DFT results

At the DFT-PBEsol level, the (110) surface of YScAgCu (space group F-43m) (7.2 Å film) shows a near-Fermi-level density of states (DOS, window half-width ≈ 0.2 eV) of 1.040 states/eV per atom.

At the r2SCAN+SOC level, the (001) surface of Au2Pd3Sn2 (space group C2/m) (6.5 Å film) shows a near-Fermi-level density of states (DOS, window half-width ≈ 0.2 eV) of 0.429 states/eV per atom.

According to DFT-HSE06, Y2Ni2Se (space group R-3m) has a near-Fermi-level density of states (DOS, window half-width ≈ 0.2 eV) of 0.330 states/eV per atom, a spin polarization P close to the Fermi level of 6.39 % and a largest atomic spin magnetic moment of 0.505 μB.

At the DFT-HSE06 level, the (100) surface of BaAgGa3 (space group I4mm) (9.0 Å film) (remark: doubtful) shows a near-Fermi-level density of states (DOS, window half-width ≈ 0.2 eV) of 0.521 states/eV per atom.

According to DFT-PBEsol, the (110) facet of ZrPtZn2 (space group F-43m) (d_slab = 4.5 Å) has a near-Fermi-level density of states (DOS, window half-width ≈ 0.2 eV) of 0.922 states/eV per atom.

According to DFT-PBEsol, RhCo4 (space group R-3m) has a near-Fermi-level density of states (DOS, window half-width ≈ 0.2 eV) of 1.265 states/eV per atom, a spin polarization P close to the Fermi level of -39.96 %, a Hill-averaged shear modulus G_H of 117.8 GPa, an E_Hill of 303.1 GPa, an elastic modulus C11 of 429.6 GPa and an elastic modulus C12 of 156.3 GPa.

According to DFT-r2SCAN, the (100) facet of YCu2Si2 (space group I4/mmm) (d_slab = 7.9 Å) has a near-Fermi-level density of states (DOS, window half-width ≈ 0.2 eV) of 0.383 states/eV per atom.

At the DFT-PBEsol level, the (110) surface of Ta8Nb3 (space group C2/m) (13.3 Å film) shows a near-Fermi-level density of states (DOS, window half-width ≈ 0.2 eV) of 1.270 states/eV per atom.

According to DFT-r2SCAN, the (110) surface of MgPd2Ga (space group Fm-3m) (4.4 Å film) has a near-Fermi-level density of states (DOS, window half-width ≈ 0.2 eV) of 0.453 states/eV per atom.

At the DFT-HSE06 level, the (0001) facet of PtPd3Bi8 (space group R-3) (d_slab = 3.9 Å) (remark: doubtful) shows a near-Fermi-level density of states (DOS, window half-width ≈ 0.2 eV) of 0.200 states/eV per atom.

At the DFT-r2SCAN level, LaTi2Rh2 (space group I4/mmm) shows a near-Fermi-level density of states (DOS, window half-width ≈ 0.2 eV) of 0.904 states/eV per atom.

At the vdW-DF-C09 level, the (101) facet of IrNiSn4 (space group P4/mmm) (d_slab = 10.9 Å) shows a near-Fermi-level density of states (DOS, window half-width ≈ 0.2 eV) of 0.333 states/eV per atom.

According to MGGAC, the (110) facet of Y2PdGe (space group P2_1/m) (d_slab = 10.0 Å) has a near-Fermi-level density of states (DOS, window half-width ≈ 0.2 eV) of 0.692 states/eV per atom.

According to HSE12s, the (0001) facet of Sc4Ir3 (space group R-3m) (d_slab = 14.6 Å) has a near-Fermi-level density of states (DOS, window half-width ≈ 0.2 eV) of 0.584 states/eV per atom.

According to DFT-r2SCAN, a (110)-oriented slab of Ti4AgZn (approx. thickness 8 Å, Au instead of the outermost Ag) has a near-Fermi-level density of states (DOS, window half-width ≈ 0.2 eV) of 0.736 states/eV per atom, a spin polarization P close to the Fermi level of 27.54 % and a largest atomic spin magnetic moment of 1.159 μB.

According to DFT-PBEsol, the (110) facet of Pd8Si2P (space group C2/m) (d_slab = 3.9 Å) has a near-Fermi-level density of states (DOS, window half-width ≈ 0.2 eV) of 0.519 states/eV per atom.

At the DFT-HSE06 level, a (101)-oriented slab of EuRu2As2 (approx. thickness 8 Å, Sb instead of the outermost As) shows a near-Fermi-level density of states (DOS, window half-width ≈ 0.2 eV) of 0.413 states/eV per atom, a spin polarization P close to the Fermi level of 37.24 % and a largest atomic spin magnetic moment of 6.984 μB.

At the DFT-PBEsol level, the (010) surface of Zr8CN2 (space group C2/m) (3.8 Å film) shows a near-Fermi-level density of states (DOS, window half-width ≈ 0.2 eV) of 1.320 states/eV per atom.

According to DFT-r2SCAN, the (110) facet of Mn2NiAl3 (space group P4/mmm) (d_slab = 5.9 Å) has a near-Fermi-level density of states (DOS, window half-width ≈ 0.2 eV) of 0.550 states/eV per atom and a largest atomic spin magnetic moment of 3.882 μB.

At the DFT-HSE06 level, Co2ZnSn4 (space group R-3m) shows a near-Fermi-level density of states (DOS, window half-width ≈ 0.2 eV) of 0.348 states/eV per atom.

According to DFT-HSE06, the (110) facet of RhCu4Al5 (space group P4/m) (d_slab = 9.3 Å) has a near-Fermi-level density of states (DOS, window half-width ≈ 0.2 eV) of 0.258 states/eV per atom.

According to AM05, LaNiCu2 (space group P-1) has a near-Fermi-level density of states (DOS, window half-width ≈ 0.2 eV) of 0.577 states/eV per atom.

According to DFT-PBEsol, Ga3B2P3Sb2 (space group R3m) has a near-Fermi-level density of states (DOS, window half-width ≈ 0.2 eV) of 0.124 states/eV per atom.

At the DFT-HSE06 level, the (110) facet of V3W (space group Fm-3m) (d_slab = 6.4 Å) shows a near-Fermi-level density of states (DOS, window half-width ≈ 0.2 eV) of 0.939 states/eV per atom.